Crystal  Space group  Case  Theory  Remark  Result  measured
Ag  Fm-3m  (001) facet, 6.2 Å thick  DFT-PBE  -  E_vac − EF 4.32 eV  work function 4.64 eV (fcc, single crystal, (001) face)
wurtzite BN  -  (11-20) facet, 3.8 Å thick  DFT-PBE  -  conduction band minimum below the vacuum level 4.02 eV  BN (cubic, F-43m): electron affinity -0.3 eV
herzenbergite (SnS)  -  (010) facet, 4.0 Å thick  DFT (LDA)  -  conduction band minimum below the vacuum level 4.21 eV  SnS (Pnma): electron affinity 3.65 eV (single crystal, 300 K, XPS and IPES)
ordered PtS0.5Te0.5  R3m  two-dimensional crystal, 4 layers thick  PBE+D3(BJ)  doubtful  E_vac − EF 4.59 eV  -